{"compound": "ScWB3", "space_group": "Cmcm", "system": "(131) facet", "method": "r²SCAN", "remark": "on (131), with the saddle 1.19 eV below the gas", "r²SCAN barrier height E_b for dissociative chemisorption of gaseous CO2 [eV]": 0.00}
{"compound": "Dy6TmS8", "space_group": "Fm-3m", "system": "(100) facet", "method": "RPBE", "RPBE adsorption energy of N [eV]": 0.27}